CH3CHI* on Mo(110) at an acac precoverage of 2.3 nm⁻², 1.75 nm² cell, acac: acetylacetonate; rev-vdW-DF2 (remark: an adsorbed state may be short-lived); shortest bond from adsorbate C to surface Mo: 2.23 Å; shortest bond from adsorbate I to surface Mo: 2.79 Å; longest C-H bond length within the adsorbate: 1.11 Å; C-C bond length within the adsorbate: 1.51 Å; C-I bond length within the adsorbate: 2.30 Å